SrPt4As6 (space group R-3), temperature: 300 / r2SCAN meta-GGA / lattice thermal conductivity κL in the c direction at 300 K from the phonon BTE with the r2SCAN functional 14.30 W/m·K
Tl2Cu2Mo9Te11 (space group C2/c), temperature: 300 / Boltzmann equation in PET-MAD, on a structure that the potential relaxed and DFT didn't / mean lattice thermal conductivity κL at 300 K (BTE, machine learning potential) 0.69 W/m·K / MLIP-BTE lattice thermal conductivity κL in the best-conducting direction at 300 K 0.82 W/m·K / smallest principal value of the MLIP-based BTE lattice thermal conductivity tensor at 300 K 0.57 W/m·K / lattice thermal conductivity anisotropy ratio κ_max/κ_min at 300 K (BTE, machine-learned potential) 1.44 / average isotopically pure lattice thermal conductivity at 300 K (BTE, machine-learning potential) 0.69 W/m·K / average fractional linewidth Γ/ω at T = 300 K from the phonon BTE with an ML potential 2.23 %
monoclinic AlTiNbO6 (space group Pc) / BEEF-vdW / formation energy from the elements -2.87 eV atom⁻¹
gamma-WO3 / r2SCAN meta-GGA / bulk modulus B0 38 GPa; vs lab value: bulk modulus = 27 GPa